Computed values

According to GGA-PBEsol, ordered Zr0.25Ti0.75O2 in Cm ((010) biaxial strain, ε = -1.5%) has a longest distance from Ti to its first shell of neighbours of 2.093 Å and a strain normal to the (010) plane of 1.260 %.

According to GGA-PBE, ordered Zr0.5Ti0.5O2 in Cmmm ((100) biaxial strain, ε = +0.8%) has a longest distance from Ti to its first shell of neighbours of 2.026 Å and a strain normal to the (100) plane of -0.372 %.

According to GGA-PBEsol, BaPbTi2O6 (barium lead titanium oxide) in Amm2 ((001) biaxial strain, ε = -0.75%) has a longest distance from Ti to its first shell of neighbours of 2.154 Å and a strain normal to the (001) plane of 0.499 %.

According to LDA, Ti2IrPtSi4 (titanium iridium platinum silicide) in Pm ((100) biaxial strain, ε = -3%) has a longest distance from Ti to its first shell of neighbours of 3.007 Å and a strain normal to the (100) plane of 3.022 %.

According to GGA-PBE, TiPtSi (titanium platinum silicide) in Pnma ((001) biaxial strain, ε = +1.6%) has a longest distance from Ti to its first shell of neighbours of 3.418 Å and a strain normal to the (001) plane of -1.105 %.

According to GGA-PBEsol, TiNbSi4 in Amm2 has a longest distance from Ti to its first shell of neighbours of 2.773 Å.

At the GGA-PBEsol level, ordered Hf0.5Zr0.25Ti0.25O2 in P2 ((001) biaxial strain, ε = -1%) shows a longest distance from Ti to its first shell of neighbours of 2.031 Å and a strain normal to the (001) plane of 1.402 %.

According to GGA-PBE, TiVO4 in Cmmm (+3% uniaxial strain along [001]) has a longest distance from Ti to its first shell of neighbours of 2.002 Å and a mean transverse strain of -1.104 %.

According to GGA-PBE, ordered Hf0.5Ti0.5SiO4 in Pm ((001) biaxial strain, ε = -1%) has a longest distance from Ti to its first shell of neighbours of 2.043 Å and a strain normal to the (001) plane of 1.005 %.

According to r²SCAN, NbWTi2O8 in Cm (-0.5% biaxial strain in the (001) plane) has a longest distance from Ti to its first shell of neighbours of 2.172 Å and a strain normal to the (001) plane of 0.363 %.

At the r²SCAN level, TiSiN2O in Cc (-1.2% biaxial strain in the (010) plane) shows a longest distance from Ti to its first shell of neighbours of 1.925 Å and a strain normal to the (010) plane of 1.268 %.

At the GGA-PBE level, C49 TiSi2 (uniaxial [010] strain of -3%) shows a longest distance from Ti to its first shell of neighbours of 2.787 Å and a mean transverse strain of 0.508 %.

According to GGA-PBE, TiVSi4 (titanium vanadium silicide) in F222 (at 1.5 GPa) has a longest distance from Ti to its first shell of neighbours of 2.744 Å and a change in volume of -0.950 %.

At the GGA-PBEsol level, Ti2VC3 (titanium vanadium carbide) in Immm ((100) biaxial strain, ε = +1%) shows a longest distance from Ti to its first shell of neighbours of 2.144 Å and a strain normal to the (100) plane of -0.514 %.

At the GGA-PBE level, TiVCo2 intermetallic in Pmm2 ((001) biaxial strain, ε = +2.4%) shows a longest distance from Ti to its first shell of neighbours of 3.158 Å and a strain normal to the (001) plane of -2.795 %.

According to r²SCAN, ordered Hf0.25Zr0.25Ti0.5Si2 in Amm2 ((001) biaxial strain, ε = -1%) has a longest distance from Ti to its first shell of neighbours of 2.781 Å and a strain normal to the (001) plane of 0.814 %.